Calculated properties

[r²SCAN] La2Pt3Ge (Pmm2): states at Fermi level with spin-orbit coupling = 0.50 per eV per atom
[r²SCAN] Heusler Ir2MnAl (Fm-3m): states at Fermi level with spin-orbit coupling = 0.47 per eV per atom, cohesive energy with spin-orbit coupling = 5.63 eV/atom
[r²SCAN] Sc4Co2RuSn (R-3m): states at Fermi level with spin-orbit coupling = 0.26 per eV per atom
[r²SCAN+rVV10] Y6BiSb3Te2 (C2/m): states at Fermi level with spin-orbit coupling = 0.32 per eV per atom
[r²SCAN] ZrTi2AuN (P4/mmm): states at Fermi level with spin-orbit coupling = 0.48 per eV per atom
[r²SCAN+rVV10] Rb3Pu2ZrSe6 (C2/m): states at Fermi level with spin-orbit coupling = 0.46 per eV per atom
[r²SCAN+rVV10] Nd3MnBi5 (P63/mcm) (remark: 4f levels left out): states at Fermi level with spin-orbit coupling = 0.45 per eV per atom
[r²SCAN] TiVSb (I4/mmm): states at Fermi level with spin-orbit coupling = 0.63 per eV per atom
[r²SCAN+rVV10] Y8Si3AsTe3 (R-3m): states at Fermi level with spin-orbit coupling = 0.27 per eV per atom
[r²SCAN] Ca2CuAu4Al3 (P-4m2): states at Fermi level with spin-orbit coupling = 0.43 per eV per atom
[r²SCAN] Sr9Tl4H (I4/m): states at Fermi level with spin-orbit coupling = 0.90 per eV per atom
[r²SCAN] Zr6AuBi (I4/mmm): states at Fermi level with spin-orbit coupling = 1.10 per eV per atom
[r²SCAN] Pt6AuIn (P4/mmm): states at Fermi level with spin-orbit coupling = 0.84 per eV per atom
[r²SCAN] Hf6Rh5Ir (Immm): states at Fermi level with spin-orbit coupling = 0.73 per eV per atom, cohesive energy with spin-orbit coupling = 6.64 eV/atom
[r²SCAN] filled skutterudite YOs4P12: states at Fermi level with spin-orbit coupling = 0.29 per eV per atom, cohesive energy with spin-orbit coupling = 5.11 eV/atom
[r²SCAN] La2Au4Ga3Sb (P-4m2): states at Fermi level with spin-orbit coupling = 0.42 per eV per atom